First-principles data

Calculations on a zinc-on-gallium substitution (Zn_Ga) in Ir2Ni5Ga [Fmmm] (substituted fraction x = 1/4) with r²SCAN yield a lattice constant a of 5.175 Å, a lattice constant b of 7.124 Å, a lattice constant c of 10.27 Å, a mean distance from the doped site to its 12 nearest neighbours of 2.567 Å and a change in volume per atom of -0.093 %. With r²SCAN, we obtain for an arsenic-on-titanium substitution (As_Ti) in Ti2Ag [I4/mmm] (substituted fraction x = 1/18) a lattice constant a of 2.876 Å, a lattice constant c of 12.33 Å, a mean distance from the doped site to its 12 nearest neighbours of 2.895 Å and a change in volume per atom of -0.492 %. With r²SCAN, we obtain for a cadmium-on-zinc substitution (Cd_Zn) in MnZnTi2O6 [R3] (substituted fraction x = 1/4) a lattice constant a of 5.124 Å, a lattice constant c of 14.15 Å, a mean distance from the doped site to its 6 nearest neighbours of 2.265 Å and a change in volume per atom of 1.862 %. Calculations on YZr2N3 [I4/mmm] with r²SCAN yield a lattice constant a of 3.310 Å and a lattice constant c of 14.02 Å. Calculations on V substituting for Sn in CdSnPSb [I212121] (1 in 8) with r²SCAN yield a lattice constant a of 6.162 Å, a lattice constant b of 6.217 Å, a lattice constant c of 12.29 Å, a mean distance from the doped site to its 4 nearest neighbours of 2.490 Å and a change in volume per atom of -1.677 %. Calculations on Ti7GaN2 [Fm-3m] with r²SCAN yield a lattice constant a of 8.255 Å. Calculations on Y2CuSe [P21/m] with r²SCAN yield a lattice constant a of 3.966 Å, a lattice constant b of 4.087 Å and a lattice constant c of 11.53 Å. With r²SCAN, we obtain for a germanium-on-aluminum substitution (Ge_Al) (next to 1 As and 3 P) in Al3B2P4As [Cm] (substituted fraction x = 1/21) a lattice constant a of 12.20 Å, a lattice constant b of 3.591 Å, a lattice constant c of 8.901 Å, a mean distance from the doped site to its 4 nearest neighbours of 2.358 Å and a change in volume per atom of -0.242 %. Calculations on Ba2Al3 [P-1] with r²SCAN yield a lattice constant a of 6.917 Å, a lattice constant b of 6.918 Å and a lattice constant c of 7.799 Å. Calculations on a zirconium-on-titanium substitution (Zr_Ti) in TiClI2 [Ama2] (substituted fraction x = 1/8) with r2SCAN+rVV10 (remark: doubtful: the cells may differ in a second way, such as a distortion that only some of them made, so their differences needn't come from the stated change) yield a lattice constant a of 6.346 Å, a lattice constant b of 7.064 Å, a lattice constant c of 11.99 Å and a change in volume per atom of 0.953 %. Calculations on Hf3Zr2CN4 [C2/m] with r²SCAN yield a lattice constant a of 5.610 Å, a lattice constant b of 3.237 Å and a lattice constant c of 13.34 Å. With r²SCAN, we obtain for a gallium-on-aluminum substitution (Ga_Al) (site 1 of 5) in MgLa2Al7 [P-4m2] (substituted fraction x = 1/28) a lattice constant a of 4.384 Å, a lattice constant c of 11.33 Å, a mean distance from the doped site to its 8 nearest neighbours of 2.906 Å and a change in volume per atom of -0.221 %.